Computed values

a-SiO2 (4.1 OH/nm²), MoCl5 adsorbed on a full inhibitor layer of phenylphosphonic acid (bound by PhPO3H2 + OH* → PC6H6O3* + H2O; 3.4 per nm²), 1.45 nm² surface unit cell | r2SCAN+rVV10 (remark: not checked against measurements; one patch of a glass that a learned potential made; the slab has a lower form) | molecular adsorption energy (negative if bound): -0.63 eV
gas-phase ion-pair formation e⁻ + AlMe2(NHMe) → AlMe2⁻ + NHMe⁺ (rearranged) + e⁻ | PBE0-D3(BJ)//ωB97X-D3(BJ) (remark: not checked against measurements) | thermochemical threshold at 0 K: 9.45 eV